Computed values

At the r2SCAN+rVV10 level, the reaction Zn(CH3)2(g) + H* → ZnCH3* + CH4(g) (exchange with a surface group; the molecule's C atom bonds to the surface group's H atom, and the rest of the molecule stays on the surface) at a surface P atom on H-covered GaP(001)-2×2 (one H on each dimer, 1.18 nm² cell) (remark: not checked against measurements) shows a ΔE‡ (from the adsorbed state) of 0.93 eV, a relative energy of the transition state (zero = separated reactants) of 0.39 eV, an E<sub>b</sub>,rev referenced to the adsorbed products of 1.71 eV and an energetic span δE, max(E<sub>j</sub> − E<sub>i</sub>) with state j after state i, desorption included of 0.93 eV. According to rev-vdW-DF2//r2SCAN+rVV10, the reaction CF3COOH → O2CCF3* + H* on clean Ru(0001) (1.01 nm² of surface per supercell) (remark: r2SCAN+rVV10 missed its lab check on barriers) has a barrier height measured from the adsorbed state of 0.51 eV and a ΔE<sub>TS</sub> (vs. separated reactants) of -0.56 eV. According to ωB97M-V//r2SCAN+rVV10 with a CCSD(T) cluster correction, the reaction O-SiMe2(NMe2)* + H2O2 → O-SiMe2(OOH)* + HNMe2 (co-reactant's ligand exchange; following O-H* + SiMe2(NMe2)2 → O-SiMe2(NMe2)* + HNMe2; the grafted Si is bonded to one O of the surface) on SiO<sub>2</sub>(101) surface (α-cristobalite) bearing 4.9 OH/nm² as single silanols (slab model with a 1.63 nm² lateral cell) (remark: r2SCAN+rVV10 missed its lab check on barriers; a higher saddle may lie on the way; a lower path may exist) has a ΔE‡ (from the adsorbed state) of 0.94 eV, a relative energy of the transition state (zero = separated reactants) of 0.25 eV, an E<sub>b</sub>,rev referenced to the adsorbed products of 1.50 eV and an energetic span δE, max(E<sub>j</sub> − E<sub>i</sub>) with state j after state i, desorption included of 0.94 eV. At the rev-vdW-DF2//r2SCAN+rVV10 level, the reaction OH* + BuSH → SBu* + H2O (BuSH = butanethiol) on Cu<sub>2</sub>O(100) with 5.6×10¹⁴ cm⁻² bridging OH (copper native oxide model) (1.43 nm² of surface per supercell) (remark: r2SCAN+rVV10 missed its lab check on barriers) shows a barrier height measured from the adsorbed state of 0.56 eV and a ΔE<sub>TS</sub> (vs. separated reactants) of -0.10 eV. At the r2SCAN+rVV10 level, the reaction Hf(MeCp)2Me(OMe) → Hf(MeCp)2(OMe)* + Me* (Hf(MeCp)2Me(OMe) = methoxo(methyl)bis(methylcyclopentadienyl)hafnium) on bare Cu(111) (1.48 nm² cell) (remark: this method missed its lab check on barriers; from a constrained structure, not a true saddle) shows a barrier height measured from the adsorbed state of 0.55 eV and a ΔE<sub>TS</sub> (vs. separated reactants) of -0.63 eV. According to rev-vdW-DF2//r2SCAN+rVV10, the etch step *AuCl2 + *Cl → AuCl3(g) (the Au is an adatom, and takes Cl from the terrace) on Au(111) with 3.4 Cl per nm² on its terrace (1.16 nm² cell) (remark: not checked against measurements; the saddle may be that of another motion) has an E<sub>a</sub> from the initial state of the path of 0.97 eV, a reverse barrier height referenced to the adsorbed products of 0.05 eV and a highest overall barrier between any state and a later state, with the desorption step counted of 3.34 eV. At the rev-vdW-DF2//r2SCAN+rVV10 level, the reaction SiPh(OMe)3 → SiPh(OMe)2* + OMe* (SiPh(OMe)3 = trimethoxy(phenyl)silane) on OH-terminated amorphous Al<sub>2</sub>O<sub>3</sub> (7.2 OH nm⁻²) (2.22 nm² of surface per supercell) (remark: r2SCAN+rVV10 missed its lab check on barriers; one patch of a glass that a learned potential made; the slab has a lower form) shows a barrier height measured from the adsorbed state of 1.08 eV and a ΔE<sub>TS</sub> (vs. separated reactants) of -0.40 eV. At the r2SCAN+rVV10 level, the reaction H* + H* → H2(g) (recombinative desorption) at the two atoms of one dimer (Si-H and Si-H) on hydrogen-covered silicon (001)-2×1 surface with a single subsurface phosphorus atom immediately under the reacting site (slab model with a 2.36 nm² lateral cell) (remark: this method missed its lab check on barriers) shows an activation energy of 2.30 eV and an E<sub>b</sub>,rev referenced to the adsorbed products of 1.05 eV. At the r2SCAN+rVV10 level, the etch step *AlI2 + *I → AlI3(g) (the Al is an adatom, and takes I from the terrace) on Al(111) with 3.6 I per nm² on its terrace (1.10 nm² cell) (remark: not checked against measurements; another form of the site takes a further ligand with no barrier) shows an activation energy of 0.01 eV, a reverse barrier height referenced to the adsorbed products of 0.33 eV and a highest overall barrier between any state and a later state, with the desorption step counted of 1.82 eV. At the r2SCAN on r2SCAN+rVV10 geometries level, the reaction Zr-O + H2 → Zr-H + H-O of one molecule with one Zr-O bond in ZrO<sub>2</sub> (amorphous) (for cleavage of one 2.16 Å bond chosen for its low final-state energy, with attack on Zr bound to 6 O and the leaving O bridging 3 Zr at 101° and 102° to the cleaved bond) (remark: barely checked against measurements; a learned potential made the glass; other bonds change too; probably about 0.2 eV too low, to judge by coupled cluster on molecules; the search is unsure in glasses with a metal; the attacked bond doesn't fully break) shows an energy barrier relative to the most stable pre-reaction complex at the bond of 0.11 eV. At the rev-vdW-DF2//r2SCAN+rVV10 level, the reaction C (adatom) + Si (top layer) → C (top layer) + Si (adatom) (an adatom's exchange into the top layer) on 2×1-reconstructed clean Si(001) (slab model with a 2.36 nm² lateral cell) (remark: not checked against measurements) shows an activation energy of 0.88 eV and an activation energy for the back reaction of 1.40 eV. According to rev-vdW-DF2//r2SCAN+rVV10, the reaction PCl3 → PCl2* + Cl* (opening one of the surface's Si-Si bonds) on silicon (100) surface, 2×1 dimer reconstruction, with one chlorine atom on each dimer atom (1.18 nm² of surface per supercell) (remark: r2SCAN+rVV10 missed its lab check on barriers) has a barrier height measured from the adsorbed state of 2.24 eV and a ΔE<sub>TS</sub> (vs. separated reactants) of 1.97 eV. According to r2SCAN+rVV10, the etch step *WO2 + *F → WO2F(g) (the W is an adatom, and takes F from the terrace) on W(110) with 8.0×10¹⁴ cm⁻² F adsorbed on the terrace (periodic surface cell, 1.13 nm² in area) (remark: not checked against measurements; a higher saddle may lie on the way) has an activation energy of 1.03 eV and a reverse barrier height referenced to the adsorbed products of 1.03 eV. At the optB88-vdW//r2SCAN+rVV10 level, the reaction [C6H5N]H* + Ru(EtCp)(dmpd) → [C6H5N]Ru(EtCp)* + Hdmpd (Ru(EtCp)(dmpd) = (2,4-dimethylpentadienyl)(ethylcyclopentadienyl)ruthenium) at a full inhibitor layer of aniline (bound by aniline → C6H6N* + ½ H2; 4.5 per nm²) on bare TiN(100) (1.78 nm² cell) (remark: not checked against measurements; from a constrained structure, not a true saddle; its electronic state is in doubt) shows a barrier height measured from the adsorbed state of 7.17 eV. At the rev-vdW-DF2//r2SCAN+rVV10 level, the ligand transfer O* + MoF6 → O-MoF5* + F*, which hands F to a top Zn atom (originally bonded to 3 O) on wurtzite-type ZnO(10-10), clean surface (periodic surface cell, 1.34 nm² in area) (remark: not checked against measurements; a higher saddle may lie on the way; the saddle may be that of another motion) shows a barrier height measured from the adsorbed state of 0.24 eV, an apparent activation barrier relative to the separated reactants of -1.51 eV and an energy barrier for the back reaction of 0.12 eV. According to r2SCAN+rVV10, the reaction Si2H6(g) → SiH3* + SiH3* (dissociative adsorption; the two halves go to neighbouring atoms of two dimers in one row) at whichever two nearby dimer atoms give the lowest path (bare Ge and bare Ge) on adsorbate-free Ge-terminated Si(001) surface with 2×1 periodicity (slab model with a 2.36 nm² lateral cell) (remark: this method missed its lab check on barriers; a lower path may exist) has a ΔE‡ (from the adsorbed state) of 0.88 eV, a relative energy of the transition state (zero = separated reactants) of 0.32 eV, an activation energy for the back reaction of 2.09 eV and a ΔE‡_overall, largest rise from any state to a subsequent one of 0.88 eV.